First-principles data

Formula  System  Functional  Remark  Result
bond-breaking step that turns adsorbed CH2NH into adsorbed CH2N plus hydrogen adatom on Al/Co-terminated CoAl(110)  -  harmonic transition-state theory on optB88-vdW//rev-vdW-DF2  the same calculation in rev-vdW-DF2 missed its lab check on barriers  lg(k_fwd/s⁻¹) at 200 °C 7.9; lg(k_fwd/s⁻¹) at 300 °C 8.9; lg(k_fwd/s⁻¹) at 400 °C 9.6; base-10 logarithm of the per-site reverse rate constant in s⁻¹ at 300 °C and unit coverages 1.9; log10 of the probability of reaction per surface impingement from the gas at 300 °C 0.0
surface reaction Me-amd(ads) + CH3CH2OH(ads) → HMe-amd(ads) + CH3CH2O(ads) on Cu(111)  HMe-amd: N,N'-dimethylacetamidine, Me-amd: N,N'-dimethylacetamidinate  harmonic transition-state theory on rev-vdW-DF2  this method missed its lab check on barriers  log10 of the forward rate constant in s⁻¹ at 200 °C, per site at unit coverages 12.2; log10 of the forward rate constant in s⁻¹ at 300 °C, per site at unit coverages 12.0; log10 of the forward rate constant in s⁻¹ at 400 °C, per site at unit coverages 11.9; base-10 logarithm of the per-site reverse rate constant in s⁻¹ at 300 °C and unit coverages 11.8
NH* + * → H* + N* on Si-terminated CoSi2(111), with * a surface site  -  harmonic transition-state theory on rev-vdW-DF2  this method missed its lab check on barriers  lg(k_fwd/s⁻¹) at 200 °C -3.4; lg(k_fwd/s⁻¹) at 300 °C -0.5; lg(k_fwd/s⁻¹) at 400 °C 1.6
splitting of adsorbed CH2NH2 into adsorbed CH2NH and one hydrogen adatom on the silicon-terminated (210) face of TiSi (axis lengths b < c < a)  -  harmonic transition-state theory on optB88-vdW//rev-vdW-DF2  the same calculation in rev-vdW-DF2 missed its lab check on barriers  lg(k_fwd/s⁻¹) at 200 °C 3.0; lg(k_fwd/s⁻¹) at 300 °C 4.8; lg(k_fwd/s⁻¹) at 400 °C 6.1; base-10 logarithm of the per-site reverse rate constant in s⁻¹ at 300 °C and unit coverages 4.0
Zn(C2H5)* + H* → Zn* + C2H6* on the Mo(110) surface  -  harmonic transition-state theory on r2SCAN+rVV10//rev-vdW-DF2  the same calculation in rev-vdW-DF2 missed its lab check on barriers; only an estimate, as no saddle converged  log10 of the forward rate constant in s⁻¹ at 200 °C, per site at unit coverages 2.1; log10 of the forward rate constant in s⁻¹ at 300 °C, per site at unit coverages 3.8; log10 of the forward rate constant in s⁻¹ at 400 °C, per site at unit coverages 5.0; base-10 logarithm of the per-site reverse rate constant in s⁻¹ at 300 °C and unit coverages 4.6
Ta(CH3)2(NH3)Cl2(ads) → Ta(CH3)(NH3)Cl2(ads) + CH3(ads) on ε-TaN(10-11) (N termination)  -  harmonic transition-state theory on optB88-vdW//rev-vdW-DF2  the same calculation in rev-vdW-DF2 missed its lab check on barriers  lg(k_fwd/s⁻¹) at 200 °C 7.7; lg(k_fwd/s⁻¹) at 300 °C 8.5; lg(k_fwd/s⁻¹) at 400 °C 9.1; base-10 logarithm of the per-site reverse rate constant in s⁻¹ at 300 °C and unit coverages 2.5
cyclo[CH2CH2CH2CH2CH2]* + * → cyclo[CH2CH2CH2CH2CH]* + H* on NiAl(110) (Al/Ni-terminated)  -  harmonic transition-state theory on RPBE//rev-vdW-DF2  the reactant is unbound in this method, so this means little  lg(k_fwd/s⁻¹) at 200 °C -4.0; lg(k_fwd/s⁻¹) at 300 °C -1.2; lg(k_fwd/s⁻¹) at 400 °C 0.8
NH3(ads) → NH2(ads) + H(ads) on the W(110) surface  -  harmonic transition-state theory on rev-vdW-DF2  this method missed its lab check on barriers  lg(k_fwd/s⁻¹) at 200 °C 4.8; lg(k_fwd/s⁻¹) at 300 °C 6.1; lg(k_fwd/s⁻¹) at 400 °C 7.0; base-10 logarithm of the per-site reverse rate constant in s⁻¹ at 300 °C and unit coverages -1.6; log10 of the probability of reaction per surface impingement from the gas at 300 °C -0.1
Ir(CH3)(CO)3* + H* → Ir(CO)3* + CH4* step on the (110) surface of IrAl with mixed Al/Ir termination  -  harmonic transition-state theory on RPBE//rev-vdW-DF2  -  log10 of the forward rate constant in s⁻¹ at 200 °C, per site at unit coverages 2.0; log10 of the forward rate constant in s⁻¹ at 300 °C, per site at unit coverages 3.9; log10 of the forward rate constant in s⁻¹ at 400 °C, per site at unit coverages 5.3; base-10 logarithm of the per-site reverse rate constant in s⁻¹ at 300 °C and unit coverages -1.6
reaction Ru(C6H6)(chd)* + O* → Ru(C6H6)* + cyclo[CH(O)CH2CH2CHCHCH]* on Ru(0001) precovered with 7.5 O per nm²  1.59 nm² cell, chd: 1,3-cyclohexadiene  harmonic transition-state theory on r2SCAN+rVV10//rev-vdW-DF2  the same calculation in rev-vdW-DF2 missed its lab check on clean surfaces' barriers; only an estimate, as no saddle converged; may be too fast, as any rise to the separated fragments isn't counted  log10 of the forward rate constant in s⁻¹ at 200 °C, per site at unit coverages -37.9; log10 of the forward rate constant in s⁻¹ at 300 °C, per site at unit coverages -29.1; log10 of the forward rate constant in s⁻¹ at 400 °C, per site at unit coverages -23.0
surface reaction Mo(NH2)(OH)(ads) + H(ads) → Mo(NH2)(ads) + H2O(ads) on Mo/N-terminated β-Mo2N(001)  -  harmonic transition-state theory on r2SCAN+rVV10//rev-vdW-DF2  the same calculation in rev-vdW-DF2 missed its lab check on barriers; the program warned about an electronic state; a much lower path may exist  log10 of the forward rate constant in s⁻¹ at 200 °C, per site at unit coverages -11.4; log10 of the forward rate constant in s⁻¹ at 300 °C, per site at unit coverages -7.1; log10 of the forward rate constant in s⁻¹ at 400 °C, per site at unit coverages -4.0
reaction SiF3CH3* → CH3* + SiF3* on Si-terminated MnP-type RhSi(011) (axes b < a < c)  -  harmonic transition-state theory on rev-vdW-DF2  this method missed its lab check on barriers  lg(k_fwd/s⁻¹) at 200 °C -4.7; lg(k_fwd/s⁻¹) at 300 °C -1.8; lg(k_fwd/s⁻¹) at 400 °C 0.1; base-10 logarithm of the per-site reverse rate constant in s⁻¹ at 300 °C and unit coverages -8.4; log10 of the probability of reaction per surface impingement from the gas at 300 °C -14.8
reaction Ni(dmap)2* + H* → Ni(dmap)* + Hdmap* on Ni-terminated δ-Ni2Si(100) (axes b < a < c)  Hdmap: 1-dimethylamino-2-propanol, dmap: 1-dimethylamino-2-propoxide  harmonic transition-state theory on r2SCAN+rVV10//rev-vdW-DF2  the same calculation in rev-vdW-DF2 missed its lab check on barriers; may include the slab's own magnetism; a lower path, on which other bonds change too, may exist; only an estimate, as no saddle converged  log10 of the forward rate constant in s⁻¹ at 200 °C, per site at unit coverages 4.7; log10 of the forward rate constant in s⁻¹ at 300 °C, per site at unit coverages 6.3; log10 of the forward rate constant in s⁻¹ at 400 °C, per site at unit coverages 7.4; base-10 logarithm of the per-site reverse rate constant in s⁻¹ at 300 °C and unit coverages -3.6
formation of H* and O* from OH* on the Si-terminated (021) plane of C49-type TiSi2 (axis convention a < c < b)  -  harmonic transition-state theory on optB88-vdW//rev-vdW-DF2  the same calculation in rev-vdW-DF2 missed its lab check on barriers  lg(k_fwd/s⁻¹) at 200 °C 5.6; lg(k_fwd/s⁻¹) at 300 °C 6.9; lg(k_fwd/s⁻¹) at 400 °C 7.8; base-10 logarithm of the per-site reverse rate constant in s⁻¹ at 300 °C and unit coverages 2.0
scission of surface-bound CH2CNCH2 into surface-bound CH2N and CH2C on the Al/Rh termination of RhAl(110)  -  harmonic transition-state theory on r2SCAN+rVV10//rev-vdW-DF2  the same calculation in rev-vdW-DF2 missed its lab check on barriers  lg(k_fwd/s⁻¹) at 200 °C 2.1; lg(k_fwd/s⁻¹) at 300 °C 4.1; lg(k_fwd/s⁻¹) at 400 °C 5.6; base-10 logarithm of the per-site reverse rate constant in s⁻¹ at 300 °C and unit coverages 3.7
the reaction CH3C(O)2CHC(CH2)O* → CH3C(O)2CC(CH2)O* + H* on Rh(211)  -  harmonic transition-state theory on optB88-vdW//rev-vdW-DF2  the same calculation in rev-vdW-DF2 missed its lab check on barriers  lg(k_fwd/s⁻¹) at 200 °C 6.1; lg(k_fwd/s⁻¹) at 300 °C 7.4; lg(k_fwd/s⁻¹) at 400 °C 8.3; base-10 logarithm of the per-site reverse rate constant in s⁻¹ at 300 °C and unit coverages 6.2